| Crystal | System | Functional | Remark | Result |
|---|---|---|---|---|
| free-standing (001) slab of antipolar orthorhombic (Pbca) ZrO₂ with 6 cation layers | H₂O adsorbed on both surfaces at 5 per 53 Å² each, indexed to lattice parameters 10.1, 5.3 and 5.1 Å | PBEsol on r2SCAN+rVV10 geometries | not checked against measurements | E_form from bulk monoclinic P21/c and free molecular H₂O at 0 K -88.4 meV per cation; polymorph energy of the bulk from which the slab was cut, measured from the monoclinic (P21/c) bulk 41.0 meV per cation |
| freestanding (010)-oriented Hf₀.₅Zr₀.₅O₂ thin film 6 cation layers thick, cut from the ferroelectric orthorhombic Pca2_1 phase | polar axis along c, alternating Hf and Zr planes, 3 H₂O adsorbed per 27 Å² surface cell on each side | r2SCAN on r2SCAN+rVV10 geometries | not checked against measurements | E_form from bulk monoclinic P21/c and free molecular H₂O at 0 K -69.7 meV per cation; polymorph energy of the bulk from which the slab was cut, measured from the monoclinic (P21/c) bulk 54.6 meV per cation |
| a free-standing (110) film of 8 cation layers cut from monoclinic (P21/c) HfO2 | with 1 H2O taken up on each face per 38 Å² cell | LDA on r2SCAN+rVV10 geometries | not checked against measurements | E_form from bulk monoclinic P21/c and free molecular H₂O at 0 K 224.5 meV per cation |